Task: estimate the r2SCAN+rVV10, for the best-conducting or the mean polarisation result for Na3W2O7 (#136).
Answer: lowest plasmon energy ħω_p (highest-conductivity or averaged polarization) 1.78 eV

Q: What does r2SCAN+rVV10, for the best-conducting or the mean polarisation give for Mg3Zr4N7 (#65)?
A: The lowest plasmon energy ħω_p (highest-conductivity or averaged polarization) is 1.42 eV.

Task: estimate the r2SCAN, for the best-conducting or the mean polarisation result for TaCoZn2 (#225) (remark: above a zero of ε1 at 0.72 eV that is too damped to count).
Answer: lowest plasmon energy ħω_p (highest-conductivity or averaged polarization) 16.78 eV

Task: estimate the r2SCAN, for the best-conducting or the mean polarisation result for SrCaNi2H6 (#123).
Answer: lowest plasmon energy ħω_p (highest-conductivity or averaged polarization) 1.90 eV

Task: estimate the r2SCAN+D4, for the best-conducting or the mean polarisation result for Y4ZrN3Cl4 (#166) (remark: above a zero of ε1 at 2.54 eV that is too damped to count).
Answer: lowest plasmon energy ħω_p (highest-conductivity or averaged polarization) 14.94 eV

Q: What does r2SCAN, for the best-conducting or the mean polarisation give for LiMgSn (F-43m)?
A: The lowest plasmon energy ħω_p (highest-conductivity or averaged polarization) is 1.99 eV.

Q: What does r2SCAN, for the best-conducting or the mean polarisation give for ZnSn3O6 (#206)?
A: The lowest plasmon energy ħω_p (highest-conductivity or averaged polarization) is 1.58 eV.

Task: estimate the r2SCAN, for the best-conducting or the mean polarisation result for AsSe (arsenic monoselenide) (#63).
Answer: lowest plasmon energy ħω_p (highest-conductivity or averaged polarization) 7.38 eV

Q: What does r2SCAN, for the best-conducting or the mean polarisation give for Sr4La5C18 (#12)?
A: The lowest plasmon energy ħω_p (highest-conductivity or averaged polarization) is 1.96 eV.

Task: estimate the r2SCAN, for the best-conducting or the mean polarisation result for LiGa2 (#74) (remark: above a zero of ε1 at 1.04 eV that is too damped to count).
Answer: lowest plasmon energy ħω_p (highest-conductivity or averaged polarization) 13.45 eV

Task: estimate the r2SCAN, for the best-conducting or the mean polarisation result for SrPr3Te4 (#221).
Answer: lowest plasmon energy ħω_p (highest-conductivity or averaged polarization) 1.92 eV

Task: estimate the r2SCAN+rVV10, for the best-conducting or the mean polarisation result for YMg3Pd4GeSb3 (#215) (remark: above a zero of ε1 at 1.98 eV that is too damped to count).
Answer: lowest plasmon energy ħω_p (highest-conductivity or averaged polarization) 14.07 eV

Q: What does r2SCAN, for the best-conducting or the mean polarisation give for CaRhSn2 (#63) (remark: above a zero of ε1 at 1.67 eV that is too damped to count)?
A: The lowest plasmon energy ħω_p (highest-conductivity or averaged polarization) is 14.65 eV.

Q: What does r2SCAN, for the best-conducting or the mean polarisation give for Sc4PdAu5 (#123) (remark: above a zero of ε1 at 1.55 eV that is too damped to count)?
A: The lowest plasmon energy ħω_p (highest-conductivity or averaged polarization) is 11.58 eV.

Q: What does PBEsol, for the best-conducting or the mean polarisation give for LiCuSi (Pnma) (wavelength: 532, thickness: 10)?
A: The lowest plasmon energy ħω_p (highest-conductivity or averaged polarization) is 3.11 eV.

Q: What does r2SCAN, for the best-conducting or the mean polarisation give for Sc5N4F (I4/m)?
A: The lowest plasmon energy ħω_p (highest-conductivity or averaged polarization) is 2.17 eV.

Q: What does r2SCAN, for the best-conducting or the mean polarisation give for PdAlO2 (#166) (remark: above a zero of ε1 at 2.38 eV that is too damped to count)?
A: The lowest plasmon energy ħω_p (highest-conductivity or averaged polarization) is 3.23 eV.

Task: estimate the r2SCAN, for the best-conducting or the mean polarisation result for Ca11Bi2O11 (#139).
Answer: lowest plasmon energy ħω_p (highest-conductivity or averaged polarization) 2.57 eV

Q: What does r2SCAN, for the best-conducting or the mean polarisation give for RaN4 (#62)?
A: The lowest plasmon energy ħω_p (highest-conductivity or averaged polarization) is 3.14 eV.

Task: estimate the r2SCAN, for the best-conducting or the mean polarisation result for MnSc4Zr3N8 (R-3m) (wavelength: 633, thickness: 10).
Answer: lowest plasmon energy ħω_p (highest-conductivity or averaged polarization) 1.70 eV

Q: What does r2SCAN, for the best-conducting or the mean polarisation give for Mg4Cu15Ag5CdZn15 (R-3m)?
A: The lowest plasmon energy ħω_p (highest-conductivity or averaged polarization) is 11.62 eV.

Q: What does r2SCAN, for the best-conducting or the mean polarisation give for Zr2Ti2Mo (R-3m) (remark: above a zero of ε1 at 1.26 eV that is too damped to count)?
A: The lowest plasmon energy ħω_p (highest-conductivity or averaged polarization) is 13.68 eV.

Task: estimate the r2SCAN, for the best-conducting or the mean polarisation result for C20H56Br (#6) (wavelength: 633, thickness: 10).
Answer: lowest plasmon energy ħω_p (highest-conductivity or averaged polarization) 2.40 eV

Q: What does r2SCAN, for the best-conducting or the mean polarisation give for Li2PtAl3O6 (R-3m) (remark: above a zero of ε1 at 1.86 eV that is too damped to count)?
A: The lowest plasmon energy ħω_p (highest-conductivity or averaged polarization) is 4.07 eV.